First-principles data

r2SCAN gives rhombohedral Sc2Co3Al (space group No. 166) a unit-cell parameter a of 5.036 angstrom and a length of lattice vector c of 11.44 angstrom.